Calculated properties

[PBEsol] Si: silicon with 3 Si added, in charge state +2, structure d388e3: energy from the start = -0.75 eV